Calculated properties

At the r²SCAN level, N on O's site next to a vacancy of In in InGaZnO4 (space group P2/m) (Ga and Zn ordered in rows, charge +2, on the In site with 6 O at 2.15 to 2.21 Å and the O site with 1 Ga at 1.94 Å and 3 In at 2.21 to 2.23 Å, atom: N with 2 O at 1.27 to 1.28 Å, part of the defect) shows a ground-state Bader charge of N of 0.61 e.

According to r²SCAN on r²SCAN+rVV10 geometries, an N atom (in Cl3H2NTa; bonded to 2 H and Ta) of the adsorbed product of the step N-TaCl4* + NH3 → N-TaCl3(NH2)* + HCl (earlier: TaCl5 binds at N-H and loses Cl as HCl) on (0001) surface of β-Si₃N₄ with NH₂ and NH coverages of 6.0 and 6.0 nm⁻² (at a coverage of 0.67/nm²) (remark: the product may have lower forms) has a ground-state Bader charge of N of -1.38 e, a q_Bader(N) with the core hole (hole charge included) of -1.28 e and a Bader electron gain ΔN of the adsorbate in response to core ionization (overestimates the transferred charge) of 0.21.

At the r²SCAN level, germanium at the aluminum position paired with a native nitrogen interstitial in wurtzite aluminum nitride (net charge 0 e) shows a Bader atomic charge at a single N site (distance to defect centre: 0.9 Å) of -1.41 e, a Bader atomic charge at a single N site (distance to defect centre: 2.0 Å) of -2.13 e, a Bader atomic charge at a single N site (distance to defect centre: 2.1 Å) of -1.58 e, a N Bader charge (mean of 2 atoms, 2.3 Å from defect centre) of -2.14 e, a Bader atomic charge at a single Al site (distance to defect centre: 2.4 Å) of 2.44 e and an Al Bader charge (mean of 2 atoms, 2.7 Å from defect centre) of 2.43 e.

According to r²SCAN on r²SCAN+rVV10 geometries, an N atom (bonded to 2 C and Sn; N-C 1.44 to 1.46 Å, N-Sn 2.06 Å; one of 2 alike) of intact adsorbed Sn(NMe2)4 on clean Si(100)-p(2×2) with buckled dimers (at a coverage of 0.85/nm²) (remark: at best metastable, as a reacted form is lower) has a ground-state Bader charge of N of -1.21 e, a q_Bader(N) with the core hole (hole charge included) of -1.18 e and a Bader electron gain ΔN of the adsorbate in response to core ionization (overestimates the transferred charge) of 0.36.

At the r²SCAN on r²SCAN+rVV10 geometries level, an N atom (bonded to N) of intact adsorbed N2 on bare Rh(111) surface (at a coverage of 1.01/nm²) shows a ground-state Bader charge of N of 0.37 e, a q_Bader(N) with the core hole (hole charge included) of -0.64 e and a Bader electron gain ΔN of the adsorbate in response to core ionization (overestimates the transferred charge) of 0.96.

According to r²SCAN, F on N's site next to Mg on Ga's site in wurtzite GaN (space group P63mc) (charge +1) has a N Bader charge (mean of 3 atoms, 2.5 Å from defect centre) of -1.73 e, a Ga Bader charge (mean of 2 atoms, 2.7 Å from defect centre) of 1.61 e, a Bader atomic charge at a single Ga site (distance to defect centre: 2.8 Å) of 1.61 e, a N Bader charge (mean of 3 atoms, 3.3 Å from defect centre) of -1.60 e, a Ga Bader charge (mean of 2 atoms, 3.8 Å from defect centre) of 1.62 e and a N Bader charge (mean of 2 atoms, 3.8 Å from defect centre) of -1.61 e.

According to r²SCAN, an N atom (bonded to 4 Ta at 2.18 to 2.32 Å and 1 Hf at 2.27 Å; in the electrode's outer plane) in a stack of TaN(001)/m-HfO₂(001)/TaN(001) stack (remark: one small model of the interface; the stack has a lower, rebuilt form) has a ground-state Bader charge of N of -1.80 e.

At the r²SCAN on r²SCAN+rVV10 geometries level, an N atom (bonded to H and 2 C) of gaseous diisopropylamine (HNiPr2) (single molecule in vacuum) shows a ground-state Bader charge of N of -1.13 e and a q_Bader(N) with the core hole (hole charge included) of -1.16 e.

According to r²SCAN on r²SCAN+rVV10 geometries, an N atom (in C11H25HfN3; bonded to H, 2 C and Hf; donating an H bond to O; N-C 1.47 to 1.48 Å, N-Hf 2.39 Å) of reacted HfCp(NMe2)3 (turned into C11H25HfN3 (with H2 from the slab, on O)) on α-SiO₂(0001) (quartz) with 9.7 geminal Si–OH groups per nm² (at a coverage of 0.70/nm²) (remark: other products may be lower) has a ground-state Bader charge of N of -1.21 e, a q_Bader(N) with the core hole (hole charge included) of -1.20 e and a Bader electron gain ΔN of the adsorbate in response to core ionization (overestimates the transferred charge) of 0.09.

At the r²SCAN on r²SCAN+rVV10 geometries level, a surface N atom (bonded to 5 Ti, and to C of the adsorbate; 0.3 Å above the adsorbate-free surface's top heavy atom) beside intact adsorbed CF3COOH on pristine TiN(100) (at a coverage of 0.86/nm²) (remark: at best metastable, as a reacted form is lower) shows a ground-state Bader charge of N of -1.57 e and a q_Bader(N) with the core hole (hole charge included) of -1.34 e.

According to r²SCAN on r²SCAN+rVV10 geometries, an N atom (bonded to 2 C and Ta; N-C 1.45 to 1.47 Å, N-Ta 2.06 Å) of intact adsorbed Ta(NMe2)5 on bare Ir(111) surface (at a coverage of 0.98/nm²) (remark: partly dissociated, with a bond stretched by over 18%) has a ground-state Bader charge of N of -1.18 e, a q_Bader(N) with the core hole (hole charge included) of -1.16 e and a Bader electron gain ΔN of the adsorbate in response to core ionization (overestimates the transferred charge) of 0.74.

According to r²SCAN on r²SCAN+rVV10 geometries, an N atom (bonded to 2 C and Hf) of intact adsorbed HfCp(NMe2)3 on clean (1̄11)-oriented monoclinic HfO₂ surface (at a coverage of 0.76/nm²) has a ground-state Bader charge of N of -1.27 e, a q_Bader(N) with the core hole (hole charge included) of -1.19 e and a Bader electron gain ΔN of the adsorbate in response to core ionization (overestimates the transferred charge) of 0.18.

According to r²SCAN on r²SCAN+rVV10 geometries, an N atom (bonded to N) of intact adsorbed N2 on Ru(0001) with one hcp-bound O atom per four top-layer Ru atoms (2×2 periodicity) (at a coverage of 0.99/nm²) has a ground-state Bader charge of N of 0.31 e, a q_Bader(N) with the core hole (hole charge included) of -0.61 e and a Bader electron gain ΔN of the adsorbate in response to core ionization (overestimates the transferred charge) of 0.99.

According to r²SCAN (VASP), N on Ge's site at the extrinsic stacking fault on (111) in germanium (space group #227) (net charge +1 e) has a Bader charge of N at the site nearest the fault plane of -1.3 e, a d_min(N–Ge) at the site closest to the fault plane of 2.131 Å, an off-site shift Δr(N) at the site closest to the fault of 0.00 Å, a Bader charge of N far from the fault of -1.3 e, a d_min(N–Ge) far from the fault of 2.135 Å and an off-center displacement of N far from the fault of 0.00 Å.

According to r²SCAN on r²SCAN+rVV10 geometries, an N atom (in C11H24HfN3; bonded to H, 2 C and Hf; donating an H bond to O) of reacted HfCp(NMe2)3 (turned into C11H24HfN3 (with H from the slab, on O)) on hydroxylated monoclinic ZrO2(-111), with 4.5 bridging OH per nm² (coverage 0.75 per nm²) (remark: other products may be lower) has a ground-state Bader charge of N of -1.24 e, a q_Bader(N) with the core hole (hole charge included) of -1.22 e and a Bader electron gain ΔN of the adsorbate in response to core ionization (overestimates the transferred charge) of 0.12.

At the r²SCAN on r²SCAN+rVV10 geometries level, an N atom (bonded to N and 2 C, and to Cu of the surface) of intact adsorbed Me2NNH2 on bare Cu(111) (coverage 1.14 per nm²) shows a ground-state Bader charge of N of -0.78 e.

At the r²SCAN on r²SCAN+rVV10 geometries level, an N atom (bonded to 2 H and N) of intact adsorbed N2H4 on bare α-Al2O3(0001) (coverage 0.73 per nm²) shows a ground-state Bader charge of N of -0.76 e, a q_Bader(N) with the core hole (hole charge included) of -0.87 e and a Bader electron gain ΔN of the adsorbate in response to core ionization (overestimates the transferred charge) of 0.13.

According to r²SCAN, a silicon monovacancy paired with a hydrogen interstitial in disilicon dinitride oxide (space group #36) (charge -3, atom: N with 2 Si at 1.62 Å, 1.8 Å from the defect) has a ground-state Bader charge of N of -2.21 e and a Bader charge difference Δq of N (defective minus pristine crystal) of 0.10 e.

According to r²SCAN, N on O's site at the prismatic stacking fault on (11-20) in zinc(II) oxide (space group #186) (shift vector 1/2[11̄01], supercell charge -1) has a Bader charge of N at the site nearest the fault plane of -1.52 e, a shortest interatomic distance from N at the site adjacent to the fault plane (closest site) of 1.886 Å, a Bader charge of N far from the fault of -1.53 e and a N nearest-neighbour distance far from the fault plane of 1.907 Å.

According to r²SCAN, a nitrogen interstitial in iridium monosilicide (space group #62) (lowest-energy site, N coordinated by 1 Si and 3 Ir) has a net Bader charge of nitrogen of -1.36 e and a N Bader volume of 9.5 Å3.

At the r²SCAN on r²SCAN+rVV10 geometries level, an N atom (bonded to 2 C and Si, and to Si of the surface; one of 2 alike) of intact adsorbed SiH(NMe2)3 on clean CoSi₂(111) surface with Si–Co–Si trilayer termination (at a coverage of 0.91/nm²) (remark: at best metastable, as a reacted form is lower; the hole is probably overscreened in this small cell) shows a q_Bader(N) with the core hole (hole charge included) of -1.38 e and a Bader electron gain ΔN of the adsorbate in response to core ionization (overestimates the transferred charge) of 0.41.

At the r²SCAN level, interstitial N in TiAl (space group P4/mmm) (most stable site, N next to 2 Al and 4 Ti) (remark: run without spin, though r2SCAN would give the crystal moments) shows a net Bader charge of nitrogen of -2.26 e and a N Bader volume of 12.8 Å3.

At the r²SCAN level, carbon at the oxygen position paired with nitrogen at the oxygen position in ordered Hf₀.₅Zr₀.₅O₂ (space group #7) (polar orthorhombic phase, Hf and Zr in alternate (001) planes, charge +3, on the O site with 2 Hf at 2.04 to 2.13 Å and 1 Zr at 2.17 Å and the O site with 2 Hf at 2.13 to 2.25 Å and 2 Zr at 2.13 to 2.26 Å, atom: N with 1 C at 1.31 Å, 2 Hf at 2.22 to 2.45 Å and 2 Zr at 2.27 to 2.64 Å, part of the defect) shows a ground-state Bader charge of N of -1.58 e.

According to r²SCAN, carbon at the oxygen position paired with nitrogen at the oxygen position in beta-gallium(III) oxide (charge +3, on the O site with 3 Ga at 1.84 to 1.94 Å, atom: N with 1 C at 1.29 Å and 2 Ga at 1.97 to 2.06 Å, part of the defect) has a ground-state Bader charge of N of -1.53 e.

According to RPBE, nitrogen diffusing interstitially in iron (space group #229) (ferromagnetic state, highest-energy saddle for three-dimensional migration, N–Fe coordination number 4) has a net Bader charge of nitrogen of -1.11 e, a N Bader volume of 8.1 Å3, a μ(N) of 0.12 μB and a change in total magnetic moment relative to the perfect crystal of -0.9 μB.